First-principles data

According to r2SCAN+SOC, ordered ZnS0.25Se0.5Te0.25 (R3m) has a formation energy of -0.8 eV/atom.